- cubic AlP, Si substituting for P (Si_P): r²SCAN with HSE06 band edges transition level above valence band (0/-1) 0.93 eV, transition level below conduction band (0/-1) 1.36 eV
- orthorhombic Ca2GeO4 (#62), O self-interstitial (O_i): DFT-HSE06 transition level above valence band (-1/-2) 3.26 eV, transition level below conduction band (-1/-2) 2.23 eV
- triclinic PbC12N4H10Br2 (#2), H vacancy (V_H), site 2i at 0.16 0.52 0.84, in equilibrium with the phases into which the crystal would decompose: r²SCAN+rVV10 with HSE06 band edges formation energy with Fermi level at valence band top (charge +1) 0.29 eV
- monoclinic Sr5Ti2N6 (#15): r²SCAN with HSE06 band edges p type limit above valence band 0.82 eV